First-principles data

Au4S in Cmme was studied in r2SCAN+rVV10, where its computed bandgap energy equals 0.00 eV.

the pyrochlore Lu2Ge2O7(331) surface was studied in r²SCAN (remark: may be polar), where its surface formation energy equals 1.67 J m⁻².